formula  theory  Hirshfeld charge on the Mo in the first product [e]  H-Br distance (new bond in the second product) [Å]  H-Br Mayer bond order (new bond in the second product)
the gas-phase abstraction MoBr4 + H → MoBr3 + HBr  ωB97X-D3(BJ)  0.47  1.42  0.99